formula & symmetry & case & theory & result \\
\hline
ordered Ge0.1Si0.9 & R3m & neutral Si-site vacancy (site 4 of 9), 30-atom cell & rSCAN & calculated energy gap between occupied and unoccupied states 0.000 eV \\
ordered W0.5Mo0.5 & - & (001) thin film, about 10 Å thick ({211} on the underlying cubic axes), with Ge for the outermost W & PBEsol & density of states within about 0.2 eV of the Fermi energy 0.530 states/eV per atom \\
TiZr2Se6 & - & neutral Ti-site vacancy in a sheet, 36-atom cell & PBE & work function 6.02 eV \\
SnVSe4 & C2/m & freestanding sheet, 1 layer & PBEsol & work function 5.38 eV \\
ordered Sn0.25Si0.25Ge0.5 & Pm & neutral Ge-site vacancy (site 1 of 6), 24-atom cell & PBEsol & density of states within about 0.4 eV of the Fermi energy 0.176 states/eV per atom \\
ordered Bi4Te0.5Se2.5 & P2/m & - & GFN1-xTB (tight binding) & GH 31.34 GPa; modulus of elasticity (Hill average) 82.58 GPa; maximum zone-centre phonon frequency ω_max of the modelled cell 190.4 1/cm; E_mix (ref. Bi4Te3 and Bi4Se3, both R-3m) 5.797 meV/atom; Hill-averaged Poisson ratio 0.318; speed of sound (longitudinal, polycrystalline) 3.556 km s⁻¹ \\
LaCl3 (lanthanum chloride) & P-3 & Se dopant on a Cl site, 1 in 18 & PBEsol & cell spin magnetic moment 1 μB; largest local magnetic moment (spin contribution) 0.466 μB \\
Ge3N4 & I-43d & Hf substituting for Ge, 1 in 12 & LDA & calculated max. energy gap near EF 1.787 eV; calculated energy gap between occupied and unoccupied states 1.787 eV \\